Relaxed structures from a DFT study of the reaction N-H* + YCp3 → N-Y(C5H5)2* + CpH (first ligand exchange) on β-Si3N4(0001) with 6.0 NH2 and 6.0 NH per nm²

They can include metastable forms, forms that only their symmetry keeps from distorting, and reference structures, such as a clean host or a free molecule. Many lattices were held, and may come from another functional. Learned potentials proposed many of the starting structures, and made any amorphous part.

A slab (15 C, 60 H, 69 N, 45 Si and 1 Y atoms), relaxed in r2SCAN+rVV10 with the first 60 atoms held:
190
Lattice="13.1581 0 0 -6.5791 11.3953 0 0 0 27.5" pbc="T T F"
H 10.907 0.976 6
H 6.859 1.361 6
H 1.971 1.461 6
H 4.328 4.775 6
H 0.28 5.159 6
H 8.55 5.26 6
H -2.251 8.573 6
H 6.859 8.958 6
H 1.971 9.058 6
H 4.546 1.866 6.36
H -0.657 2.727 6.36
H 9.268 3.005 6.359
H -2.033 5.664 6.36
H 5.922 6.525 6.36
H 2.69 6.803 6.359
H 4.546 9.463 6.36
H -0.657 10.323 6.36
H -3.89 10.602 6.359
N 8.772 0 7.197
Si 10.487 0.212 7.197
Si 7.731 1.378 7.197
Si 1.52 2.207 7.197
N -0.203 2.392 7.197
N 4.609 2.426 7.197
N 8.752 2.779 7.197
N 2.193 3.798 7.197
Si 3.908 4.011 7.197
Si 1.152 5.177 7.197
Si 8.099 6.006 7.197
N -1.97 6.225 7.197
N 6.376 6.19 7.197
N 2.173 6.577 7.197
N -4.386 7.597 7.197
Si -2.672 7.809 7.197
Si 7.731 8.975 7.197
Si 1.52 9.804 7.197
N -0.203 9.989 7.197
N 4.609 10.023 7.197
N -4.406 10.375 7.197
N 4.386 0 8.649
N 10.985 1.02 8.649
N 1.97 1.372 8.649
N 6.782 1.406 8.649
Si 5.059 1.591 8.649
Si -1.152 2.42 8.649
Si 9.251 3.586 8.649
N -2.193 3.798 8.649
N 4.406 4.818 8.649
N 0.203 5.205 8.649
N 8.549 5.171 8.649
Si -1.52 5.39 8.649
Si 5.427 6.218 8.649
Si 2.672 7.384 8.649
N 4.386 7.597 8.649
N -2.173 8.617 8.649
N 1.97 8.969 8.649
N 6.782 9.003 8.649
Si 5.059 9.188 8.649
Si -1.152 10.017 8.649
Si -3.908 11.183 8.649
Si 10.488 0.204 10.102
Si 7.739 1.39 10.099
Si 1.505 2.207 10.1
N -0.22 2.387 10.092
N 4.615 2.412 10.09
N 8.761 2.791 10.092
N 2.19 3.799 10.126
Si 3.91 3.996 10.098
Si 1.158 5.191 10.098
Si 8.087 6.006 10.101
N -1.964 6.213 10.092
N 6.36 6.191 10.095
N 2.178 6.596 10.1
N -4.383 7.596 10.129
Si -2.663 7.799 10.103
Si 7.738 8.983 10.101
Si 1.508 9.801 10.111
N -0.217 9.982 10.1
N 4.609 10.007 10.101
N -4.397 10.385 10.092
N 2.19 11.392 10.13
N 1.96 1.371 11.546
N 6.796 1.424 11.549
Si 5.077 1.584 11.547
N 4.404 4.801 11.55
N 0.21 5.221 11.543
Si -3.903 11.197 11.547
N 10.968 1.015 11.551
Si -1.166 2.404 11.552
Si 9.251 3.6 11.552
N -2.19 3.801 11.644
N 8.527 5.17 11.553
Si -1.508 5.388 11.553
Si 5.411 6.203 11.552
Si 2.657 7.398 11.57
N -2.162 8.598 11.559
N 1.952 8.979 11.582
N 6.795 9 11.555
Si 5.073 9.177 11.556
Si -1.152 10 11.569
N -2.183 11.39 11.647
N 4.38 7.588 11.657
N -0.156 2.398 12.927
N 4.535 2.446 12.916
N 8.765 2.728 12.934
N 6.418 6.206 12.936
N -2.024 6.253 12.939
N 4.573 10.061 12.928
N -4.402 10.327 12.928
Si 10.486 0.235 13.028
Si 7.72 1.379 13.017
Si 1.537 2.197 13.009
Si 3.887 4.019 13.005
Si 1.123 5.136 13.009
Si 8.115 5.996 13.018
N 2.157 6.511 12.957
Si -2.688 7.826 13.019
Si 7.743 8.96 13.007
N -0.155 10.011 12.972
Si 1.54 9.826 13.053
N 8.779 0.016 13.184
N 2.187 3.791 13.166
N 8.766 7.584 13.163
H 4.099 1.813 13.59
H 9.52 2.689 13.619
H -0.471 3.112 13.591
H -2.473 5.617 13.601
H 2.937 6.405 13.611
H -3.645 10.267 13.613
H -0.485 10.726 13.627
H 6.031 6.813 13.652
H 4.923 9.621 13.774
N 10.968 1.095 14.432
N 2.113 1.38 14.417
N 6.661 1.355 14.367
H 5.949 2.074 14.351
N 4.328 4.915 14.419
N 0.072 4.971 14.356
N 8.676 5.177 14.426
H 1.737 7.985 14.391
N -2.287 8.755 14.417
N 6.775 8.996 14.44
H 11.929 1.388 14.532
H -0.65 5.662 14.493
H 3.02 8.943 14.524
H -1.32 9.019 14.549
N 1.999 8.964 14.537
H 1.845 0.417 14.561
H 8.375 4.225 14.586
H 5.315 5.059 14.589
H 6.565 9.912 14.817
H 0.497 4.723 15.237
H 7.061 8.397 15.204
H 10.512 0.905 15.311
H 7.077 1.28 15.285
H 2.075 1.914 15.275
H 3.868 4.591 15.261
H 8.682 5.716 15.281
H 4.483 7.558 15.343
H -2.696 8.419 15.28
H -0.284 7.389 15.527
H 8.669 0.274 15.644
H 4.94 10.074 16.258
C 4.432 7.893 16.372
H 1.693 5.818 16.463
H -0.346 10.942 16.496
C 0.034 7.311 16.557
C 8.394 0.098 16.674
C 4.693 9.205 16.854
C 1.064 6.472 17.052
C 0.531 11.069 17.119
Y 2.064 8.925 17.272
H 3.897 6.022 17.44
C 4.143 7.074 17.477
C -0.502 8.032 17.639
H -1.291 8.769 17.583
C 9.248 0.146 17.787
H 10.294 0.42 17.774
C 4.564 9.179 18.258
C 1.161 6.683 18.443
C 0.613 10.85 18.507
C 4.197 7.871 18.642
C 0.207 7.66 18.804
H 4.712 10.011 18.93
C 1.941 11.108 18.918
H 1.845 6.189 19.118
H -0.194 10.527 19.149
H 4.04 7.53 19.657
H 0.027 8.027 19.806
H 2.317 11.036 19.93

A slab (10 C, 54 H, 69 N, 45 Si and 1 Y atoms), relaxed in r2SCAN+rVV10 with the first 60 atoms held:
179
Lattice="13.1581 0 0 -6.5791 11.3953 0 0 0 27.5" pbc="T T F"
H 10.907 0.976 6
H 6.859 1.361 6
H 1.971 1.461 6
H 4.328 4.775 6
H 0.28 5.159 6
H 8.55 5.26 6
H -2.251 8.573 6
H 6.859 8.958 6
H 1.971 9.058 6
H 4.546 1.866 6.36
H -0.657 2.727 6.36
H 9.269 3.005 6.359
H -2.033 5.664 6.36
H 5.922 6.525 6.36
H 2.689 6.803 6.359
H 4.546 9.463 6.36
H -0.657 10.323 6.36
H -3.89 10.602 6.359
N 8.772 0 7.197
Si 10.487 0.212 7.197
Si 7.731 1.379 7.197
Si 1.52 2.207 7.197
N -0.203 2.392 7.197
N 4.609 2.426 7.197
N 8.752 2.779 7.197
N 2.193 3.798 7.197
Si 3.908 4.011 7.197
Si 1.152 5.177 7.197
Si 8.099 6.006 7.197
N -1.97 6.225 7.197
N 6.376 6.191 7.197
N 2.173 6.577 7.197
N -4.386 7.597 7.197
Si -2.672 7.809 7.197
Si 7.731 8.975 7.197
Si 1.52 9.804 7.197
N -0.203 9.989 7.197
N 4.609 10.023 7.197
N -4.406 10.375 7.197
N 4.386 0 8.649
N 10.985 1.02 8.649
N 1.97 1.372 8.649
N 6.783 1.406 8.649
Si 5.059 1.591 8.649
Si -1.152 2.42 8.649
Si 9.251 3.586 8.649
N -2.193 3.799 8.649
N 4.406 4.818 8.649
N 0.203 5.205 8.649
N 8.549 5.171 8.649
Si -1.52 5.389 8.649
Si 5.427 6.218 8.649
Si 2.672 7.384 8.649
N 4.386 7.597 8.649
N -2.173 8.617 8.649
N 1.97 8.969 8.649
N 6.782 9.003 8.649
Si 5.059 9.188 8.649
Si -1.152 10.017 8.649
Si -3.908 11.183 8.649
Si 10.498 0.191 10.083
Si 7.747 1.388 10.094
Si 1.506 2.209 10.101
N -0.216 2.405 10.089
N 4.611 2.41 10.083
N 8.755 2.801 10.097
N 2.189 3.799 10.123
Si 3.909 4 10.107
Si 1.157 5.19 10.102
Si 8.086 6.016 10.098
N -1.963 6.218 10.093
N 6.359 6.186 10.103
N 2.177 6.594 10.099
N -4.392 7.608 10.134
Si -2.67 7.801 10.101
Si 7.722 8.993 10.116
Si 1.512 9.801 10.1
N -0.213 9.974 10.095
N 4.619 10.002 10.102
N -4.406 10.39 10.095
N 2.196 11.39 10.118
N 10.963 1.048 11.505
N 6.8 1.413 11.538
Si 5.082 1.559 11.517
Si -1.166 2.426 11.541
Si 9.249 3.628 11.543
Si -3.905 11.203 11.546
N 1.945 1.37 11.556
N 4.396 4.783 11.575
N 0.216 5.239 11.559
N 8.557 5.209 11.551
Si -1.503 5.404 11.559
Si 5.404 6.187 11.561
Si 2.676 7.396 11.56
N 4.386 7.581 11.642
N -2.168 8.591 11.564
N 1.963 8.975 11.565
N 6.782 9.02 11.588
Si 5.042 9.199 11.615
Si -1.148 9.986 11.559
N -2.181 11.37 11.625
N -2.192 3.818 11.651
Si 10.481 0.194 12.919
N -0.167 2.418 12.929
N 4.563 2.395 12.884
N 8.714 2.778 12.926
N 6.418 6.176 12.938
N -2.024 6.261 12.948
N -4.375 10.334 12.942
Si 7.71 1.402 13.007
Si 1.533 2.211 13.025
Si 3.902 3.951 13.038
Si 1.146 5.163 13.022
Si 8.108 6.011 13.022
N 2.175 6.541 12.966
Si -2.697 7.827 13.025
Si 7.726 8.995 13.03
Si 1.576 9.855 13.002
N -0.134 10.01 12.95
N 4.523 10.038 12.965
N 8.77 0.058 13.139
N 2.185 3.802 13.141
N 8.749 7.609 13.198
H 4.267 1.77 13.626
H -0.483 3.115 13.607
H -2.406 5.615 13.638
H 2.932 6.479 13.645
H -3.579 10.217 13.575
H -0.476 10.713 13.608
H 9.347 2.931 13.701
H 5.918 6.312 13.81
N 11.058 0.84 14.432
H 12 1.226 14.364
N 6.735 1.32 14.433
N 0.146 5.07 14.427
N 8.655 5.189 14.448
N -2.263 8.751 14.422
H 2.129 0.434 14.538
N 2 1.43 14.476
H 4.462 7.495 14.47
H 2.003 8.099 14.475
H -1.282 8.961 14.545
N 2.111 9.113 14.522
H 6.076 2.064 14.62
N 4.415 4.452 14.568
H -0.49 5.837 14.6
N 6.86 9.258 14.581
H 8.187 4.324 14.684
H 5.391 4.584 14.786
H 10.487 1.467 14.984
H 7.286 10.105 14.961
H 2.496 1.957 15.179
H 3.857 5.008 15.206
H 7.233 1.054 15.273
H 0.65 4.815 15.268
H 8.706 5.785 15.265
H -2.689 8.443 15.287
H 7.077 8.523 15.253
H 1.496 9.424 15.273
Y 4.501 9.829 15.292
C 4.516 7.257 15.537
H 6.7 6.777 15.807
H 2.353 7.057 16.146
C 5.682 6.747 16.181
C 3.401 6.86 16.338
H 12.179 1.083 16.987
H 9.515 0.721 17.142
C 11.673 0.167 17.265
C 3.696 11.366 17.336
C 5.294 6.1 17.354
C 3.888 6.173 17.453
C 5.72 10.35 17.631
H 6.788 10.182 17.705
C 3.464 10.034 17.756
C 4.713 9.408 17.939
H 2.499 9.572 17.927
H 5.959 5.646 18.079
H 4.866 8.379 18.231
H 3.288 5.795 18.272

A slab (10 C, 54 H, 69 N, 45 Si and 1 Y atoms), relaxed in r2SCAN+rVV10 with the first 60 atoms held:
179
Lattice="13.1581 0 0 -6.5791 11.3953 0 0 0 27.5" pbc="T T F"
H 10.907 0.976 6
H 6.859 1.361 6
H 1.971 1.461 6
H 4.328 4.775 6
H 0.28 5.159 6
H 8.55 5.26 6
H -2.251 8.573 6
H 6.859 8.958 6
H 1.971 9.058 6
H 4.546 1.866 6.36
H -0.657 2.727 6.36
H 9.269 3.005 6.359
H -2.033 5.664 6.36
H 5.922 6.525 6.36
H 2.689 6.803 6.359
H 4.546 9.463 6.36
H -0.657 10.323 6.36
H -3.89 10.602 6.359
N 8.772 0 7.197
Si 10.487 0.212 7.197
Si 7.731 1.379 7.197
Si 1.52 2.207 7.197
N -0.203 2.392 7.197
N 4.609 2.426 7.197
N 8.752 2.779 7.197
N 2.193 3.798 7.197
Si 3.908 4.011 7.197
Si 1.152 5.177 7.197
Si 8.099 6.006 7.197
N -1.97 6.225 7.197
N 6.376 6.191 7.197
N 2.173 6.577 7.197
N -4.386 7.597 7.197
Si -2.672 7.809 7.197
Si 7.731 8.975 7.197
Si 1.52 9.804 7.197
N -0.203 9.989 7.197
N 4.609 10.023 7.197
N -4.406 10.375 7.197
N 4.386 0 8.649
N 10.985 1.02 8.649
N 1.97 1.372 8.649
N 6.783 1.406 8.649
Si 5.059 1.591 8.649
Si -1.152 2.42 8.649
Si 9.251 3.586 8.649
N -2.193 3.799 8.649
N 4.406 4.818 8.649
N 0.203 5.205 8.649
N 8.549 5.171 8.649
Si -1.52 5.389 8.649
Si 5.427 6.218 8.649
Si 2.672 7.384 8.649
N 4.386 7.597 8.649
N -2.173 8.617 8.649
N 1.97 8.969 8.649
N 6.782 9.003 8.649
Si 5.059 9.188 8.649
Si -1.152 10.017 8.649
Si -3.908 11.183 8.649
Si 10.488 0.195 10.095
Si 7.734 1.386 10.099
Si 1.508 2.21 10.107
N -0.218 2.4 10.084
N 4.623 2.415 10.099
N 8.747 2.793 10.096
N 2.196 3.799 10.122
Si 3.916 3.999 10.102
Si 1.161 5.186 10.099
Si 8.091 6.009 10.101
N -1.956 6.22 10.097
N 6.366 6.187 10.093
N 2.191 6.58 10.09
N -4.374 7.596 10.13
Si -2.654 7.81 10.114
Si 7.746 8.98 10.096
Si 1.496 9.805 10.083
N -0.225 9.992 10.102
N 4.627 10.01 10.097
N -4.402 10.391 10.103
N 2.189 11.394 10.119
N 10.985 1.005 11.539
Si -1.188 2.421 11.523
Si 2.682 7.392 11.543
N 2.002 8.972 11.506
N 6.809 8.973 11.548
Si 5.094 9.168 11.543
N 4.374 0.009 11.641
N 1.944 1.395 11.574
N 6.793 1.407 11.564
Si 5.07 1.58 11.558
Si 9.225 3.598 11.561
N 10.94 3.807 11.631
N 4.428 4.79 11.559
N 0.216 5.223 11.552
N 8.525 5.176 11.562
Si -1.502 5.384 11.553
Si 5.43 6.196 11.559
N -2.166 8.616 11.583
Si -1.134 10.027 11.614
Si -3.921 11.216 11.56
N 4.4 7.585 11.653
N -0.208 2.449 12.893
N -2.001 6.242 12.95
N 6.431 6.214 12.948
N 2.176 6.531 12.937
Si 1.506 9.821 12.917
N 4.631 10.059 12.926
N -4.436 10.341 12.938
Si 10.519 0.222 13.008
Si 7.749 1.304 13
Si 1.468 2.238 13.036
N 4.58 2.44 12.966
N 8.736 2.709 12.951
Si 3.899 4.019 13.02
Si 1.15 5.156 13.015
Si 8.126 6.014 13.023
Si -2.662 7.813 13.023
Si 7.728 8.963 13.017
N -0.15 10.05 12.967
N 2.202 3.799 13.138
N 2.245 11.368 13.134
N -4.372 7.606 13.179
H 4.144 1.814 13.642
H 9.516 2.651 13.61
H -0.561 3.082 13.609
H -2.449 5.603 13.61
H 2.948 6.442 13.603
H 6.066 6.869 13.638
H 4.463 9.438 13.707
H -4.135 10.759 13.812
H 1.658 7.988 14.349
N 10.928 1.107 14.43
N 4.319 4.93 14.428
N 0.178 5.055 14.429
N 8.707 5.185 14.424
N 6.751 8.906 14.449
N 1.782 8.998 14.431
N 6.836 1.204 14.519
H 6.01 1.801 14.47
H -2.339 11.377 14.502
H 11.892 1.364 14.598
N 1.671 1.533 14.557
H 8.406 4.228 14.55
H 5.304 5.103 14.583
H -0.521 5.749 14.63
N -2.056 8.466 14.583
H 6.247 9.747 14.696
H 1.239 0.659 14.809
H 2.615 9.18 14.976
H -1.743 7.644 15.1
H -2.825 8.835 15.14
H 2.423 1.74 15.203
H 10.467 0.81 15.28
H 7.41 1.586 15.271
H 3.876 4.586 15.273
H 0.61 4.666 15.256
H 8.648 5.71 15.287
H 7.239 8.547 15.261
Y -0.319 10.164 15.292
C 4.026 0.073 15.572
H -4.102 9.859 15.887
H 4.983 2.035 16.145
C -3.587 10.747 16.24
C 4.272 1.245 16.352
H 1.336 7.822 16.984
H 2.452 10.263 17.145
C 0.83 8.737 17.264
C 1.413 10.022 17.34
C 2.653 0.037 17.406
C 3.445 1.204 17.477
C -0.53 8.858 17.632
H -1.245 8.047 17.709
C 0.413 10.931 17.762
H 7.12 0.596 17.937
C -0.785 10.211 17.945
H -4.652 11.11 18.143
H -1.736 10.63 18.241
H 3.443 1.924 18.286

A slab (10 C, 54 H, 69 N, 45 Si and 1 Y atoms), relaxed in r2SCAN+rVV10 with the first 60 atoms held:
179
Lattice="13.1581 0 0 -6.5791 11.3953 0 0 0 27.5" pbc="T T F"
H 10.907 0.976 6
H 6.859 1.361 6
H 1.971 1.461 6
H 4.328 4.775 6
H 0.28 5.159 6
H 8.55 5.26 6
H -2.251 8.573 6
H 6.859 8.958 6
H 1.971 9.058 6
H 4.546 1.866 6.36
H -0.657 2.727 6.36
H 9.269 3.005 6.359
H -2.033 5.664 6.36
H 5.922 6.525 6.36
H 2.689 6.803 6.359
H 4.546 9.463 6.36
H -0.657 10.323 6.36
H -3.89 10.602 6.359
N 8.772 0 7.197
Si 10.487 0.212 7.197
Si 7.731 1.379 7.197
Si 1.52 2.207 7.197
N -0.203 2.392 7.197
N 4.609 2.426 7.197
N 8.752 2.779 7.197
N 2.193 3.798 7.197
Si 3.908 4.011 7.197
Si 1.152 5.177 7.197
Si 8.099 6.006 7.197
N -1.97 6.225 7.197
N 6.376 6.191 7.197
N 2.173 6.577 7.197
N -4.386 7.597 7.197
Si -2.672 7.809 7.197
Si 7.731 8.975 7.197
Si 1.52 9.804 7.197
N -0.203 9.989 7.197
N 4.609 10.023 7.197
N -4.406 10.375 7.197
N 4.386 0 8.649
N 10.985 1.02 8.649
N 1.97 1.372 8.649
N 6.783 1.406 8.649
Si 5.059 1.591 8.649
Si -1.152 2.42 8.649
Si 9.251 3.586 8.649
N -2.193 3.799 8.649
N 4.406 4.818 8.649
N 0.203 5.205 8.649
N 8.549 5.171 8.649
Si -1.52 5.389 8.649
Si 5.427 6.218 8.649
Si 2.672 7.384 8.649
N 4.386 7.597 8.649
N -2.173 8.617 8.649
N 1.97 8.969 8.649
N 6.782 9.003 8.649
Si 5.059 9.188 8.649
Si -1.152 10.017 8.649
Si -3.908 11.183 8.649
N 8.774 0.003 10.128
Si 10.498 0.204 10.12
Si 7.741 1.389 10.106
Si 1.503 2.206 10.104
N -0.223 2.384 10.101
N 4.629 2.41 10.105
N 8.758 2.795 10.094
N 2.197 3.794 10.129
Si 3.918 3.995 10.104
Si 1.163 5.183 10.097
Si 8.082 6.011 10.091
N -1.958 6.214 10.094
N 6.359 6.19 10.091
N 2.185 6.581 10.085
N -4.388 7.599 10.123
Si -2.668 7.797 10.097
Si 7.738 8.991 10.101
Si 1.51 9.809 10.09
N -0.217 10 10.094
N 4.619 10.012 10.094
N -4.395 10.391 10.096
Si 9.258 3.617 11.542
N 8.533 5.184 11.541
Si 5.411 6.208 11.549
Si 2.669 7.393 11.542
N -2.179 8.611 11.546
N 1.95 8.962 11.523
Si -1.167 10.008 11.546
N 10.985 0.991 11.59
N 1.958 1.38 11.557
N 6.809 1.42 11.584
Si 5.088 1.591 11.573
Si -1.166 2.391 11.572
N -2.184 3.8 11.649
N 4.422 4.79 11.56
N 0.222 5.208 11.551
Si -1.493 5.385 11.551
N 4.385 7.597 11.635
N 6.796 9.024 11.553
Si 5.074 9.187 11.555
Si -3.908 11.205 11.554
N 4.39 0.006 11.655
N 8.785 2.739 12.928
N 6.42 6.235 12.925
N -2.007 6.263 12.928
N 2.188 6.493 12.91
N -0.153 9.983 12.921
N 4.578 10.036 12.945
N -4.406 10.337 12.938
Si 7.79 1.363 13.017
Si 1.537 2.197 13.027
N -0.158 2.404 12.954
N 4.61 2.448 12.977
Si 3.914 4.018 13.029
Si 1.155 5.14 13.011
Si 8.112 6.037 12.987
Si -2.682 7.83 13.005
Si 7.719 8.979 13.018
Si 1.545 9.776 12.988
Si 10.494 0.211 13.1
N 2.208 3.78 13.183
N -4.385 7.621 13.162
N 2.186 11.358 13.153
H 9.569 2.675 13.581
H -0.495 3.074 13.646
H -2.453 5.635 13.598
H 2.945 6.459 13.594
H 6.086 6.918 13.606
H 4.181 9.388 13.626
H -3.671 10.334 13.642
H 4.17 1.822 13.653
H -0.643 10.309 13.744
N 2.12 8.891 14.329
N 2.11 1.37 14.439
N 4.343 4.94 14.425
N 0.15 5.076 14.413
N 8.683 5.222 14.373
N -2.213 8.693 14.444
N 6.733 8.903 14.433
H 8.441 4.257 14.535
H -0.532 5.81 14.545
H 1.815 7.94 14.471
H 1.733 0.446 14.605
N 10.763 0.989 14.587
H 5.317 5.178 14.556
H 6.07 9.652 14.588
H 11.701 1.367 14.684
N 7.135 1.55 14.663
H 6.533 2.371 14.725
H -1.235 8.613 14.696
H 6.575 0.77 14.997
H 8.767 5.757 15.224
H -2.779 8.432 15.243
H 2.243 9.403 15.182
H 2.052 1.936 15.277
H 10.719 4.065 15.278
H 3.907 4.645 15.289
H 0.616 4.843 15.28
H 7.227 8.661 15.282
H 0.594 10.078 16.11
Y 9.322 1.269 16.31
C 10.508 3.664 16.258
H -0.795 2.528 16.715
H 8.443 4.411 16.737
H 3.151 9.384 16.756
C 1.203 10.503 16.897
C 11.376 2.853 17.018
C 9.315 3.834 17.008
C 2.532 10.138 17.224
C 7.356 0.08 17.834
H 6.377 0.544 17.867
C 10.734 2.534 18.236
C 9.464 3.146 18.231
C 2.92 10.891 18.356
C 8.405 0.295 18.746
H 3.871 10.816 18.866
H 11.148 1.933 19.035
H 8.733 3.118 19.026
H 8.385 0.967 19.59

A slab (10 C, 54 H, 69 N, 45 Si and 1 Y atoms), relaxed in r2SCAN+rVV10 with the first 60 atoms held:
179
Lattice="13.1581 0 0 -6.5791 11.3953 0 0 0 27.5" pbc="T T F"
H 10.907 0.976 6
H 6.859 1.361 6
H 1.971 1.461 6
H 4.328 4.775 6
H 0.28 5.159 6
H 8.55 5.26 6
H -2.251 8.573 6
H 6.859 8.958 6
H 1.971 9.058 6
H 4.546 1.866 6.36
H -0.657 2.727 6.36
H 9.268 3.005 6.359
H -2.033 5.664 6.36
H 5.922 6.525 6.36
H 2.69 6.803 6.359
H 4.546 9.463 6.36
H -0.657 10.323 6.36
H -3.89 10.602 6.359
N 8.772 0 7.197
Si 10.487 0.212 7.197
Si 7.731 1.378 7.197
Si 1.52 2.207 7.197
N -0.203 2.392 7.197
N 4.609 2.426 7.197
N 8.752 2.779 7.197
N 2.193 3.798 7.197
Si 3.908 4.011 7.197
Si 1.152 5.177 7.197
Si 8.099 6.006 7.197
N -1.97 6.225 7.197
N 6.376 6.19 7.197
N 2.173 6.577 7.197
N -4.386 7.597 7.197
Si -2.672 7.809 7.197
Si 7.731 8.975 7.197
Si 1.52 9.804 7.197
N -0.203 9.989 7.197
N 4.609 10.023 7.197
N -4.406 10.375 7.197
N 4.386 0 8.649
N 10.985 1.02 8.649
N 1.97 1.372 8.649
N 6.782 1.406 8.649
Si 5.059 1.591 8.649
Si -1.152 2.42 8.649
Si 9.251 3.586 8.649
N -2.193 3.798 8.649
N 4.406 4.818 8.649
N 0.203 5.205 8.649
N 8.549 5.171 8.649
Si -1.52 5.39 8.649
Si 5.427 6.218 8.649
Si 2.672 7.384 8.649
N 4.386 7.597 8.649
N -2.173 8.617 8.649
N 1.97 8.969 8.649
N 6.782 9.003 8.649
Si 5.059 9.188 8.649
Si -1.152 10.017 8.649
Si -3.908 11.183 8.649
N 8.774 0.003 10.128
Si 10.498 0.205 10.121
Si 7.741 1.389 10.105
Si 1.502 2.206 10.104
N -0.224 2.383 10.102
N 4.629 2.41 10.105
N 8.758 2.794 10.094
N 2.197 3.793 10.129
Si 3.918 3.995 10.104
Si 1.163 5.183 10.097
Si 8.081 6.011 10.091
N -1.959 6.214 10.094
N 6.358 6.19 10.091
N 2.186 6.58 10.085
N -4.388 7.599 10.124
Si -2.669 7.797 10.097
Si 7.737 8.991 10.101
Si 1.51 9.809 10.09
N -0.217 10 10.094
N 4.62 10.013 10.095
N -4.395 10.391 10.096
Si 9.257 3.616 11.543
N 8.533 5.183 11.541
Si 2.669 7.393 11.542
N -2.178 8.61 11.546
N 1.951 8.962 11.522
Si -1.166 10.008 11.546
N 10.984 0.991 11.593
N 1.958 1.379 11.558
N 6.809 1.419 11.584
Si 5.088 1.591 11.573
Si -1.166 2.391 11.573
N -2.184 3.8 11.65
N 4.422 4.79 11.56
N 0.222 5.207 11.551
Si -1.494 5.385 11.551
Si 5.411 6.208 11.55
N 4.385 7.598 11.638
N 6.797 9.024 11.554
Si 5.075 9.189 11.558
Si -3.908 11.204 11.554
N 4.391 0.005 11.655
N 8.784 2.738 12.929
N 6.421 6.235 12.925
N -2.006 6.262 12.928
N 2.188 6.492 12.909
N -0.152 9.981 12.922
N 4.581 10.039 12.95
N -4.405 10.337 12.939
Si 7.789 1.361 13.016
Si 1.536 2.196 13.028
N -0.159 2.403 12.956
N 4.609 2.448 12.976
Si 3.913 4.017 13.028
Si 1.155 5.14 13.01
Si 8.114 6.037 12.986
Si -2.68 7.829 13.005
Si 7.72 8.979 13.018
Si 1.545 9.775 12.987
Si 10.494 0.215 13.106
N 2.208 3.779 13.183
N -4.383 7.621 13.161
N 2.186 11.357 13.154
H 9.568 2.67 13.581
H -0.495 3.074 13.648
H -2.455 5.634 13.597
H 2.947 6.456 13.591
H 6.088 6.919 13.606
H 4.179 9.39 13.627
H -3.669 10.334 13.642
H 4.166 1.822 13.652
H -0.644 10.301 13.746
N 2.123 8.888 14.326
N 2.109 1.37 14.439
N 4.343 4.939 14.425
N 0.15 5.077 14.413
N 8.689 5.22 14.37
N -2.21 8.691 14.444
N 6.735 8.9 14.434
H 8.448 4.254 14.524
H -0.533 5.811 14.541
H 1.821 7.936 14.468
H 1.732 0.445 14.603
N 10.75 0.994 14.598
H 5.317 5.175 14.554
H 6.069 9.646 14.588
H 11.686 1.373 14.706
N 7.126 1.544 14.66
H 6.527 2.367 14.721
H -1.232 8.606 14.697
H 6.56 0.764 14.986
H 8.764 5.751 15.223
H -2.777 8.432 15.243
H 2.248 9.4 15.179
H 2.044 1.935 15.278
H 10.696 4.055 15.331
H 3.908 4.641 15.288
H 0.621 4.856 15.281
H 7.228 8.658 15.283
H 0.59 10.044 16.103
Y 9.289 1.256 16.317
C 10.451 3.659 16.306
H 8.362 4.389 16.701
H 3.159 9.387 16.747
H -0.861 2.541 16.839
C 1.192 10.473 16.893
C 9.23 3.823 17.009
C 11.296 2.86 17.104
C 2.526 10.125 17.221
C 7.33 0.036 17.838
H 6.345 0.487 17.869
C 9.338 3.143 18.241
C 10.612 2.544 18.299
C 2.902 10.878 18.358
C 8.374 0.262 18.751
H 3.856 10.816 18.863
H 8.576 3.111 19.007
H 11.001 1.955 19.118
H 8.344 0.928 19.6
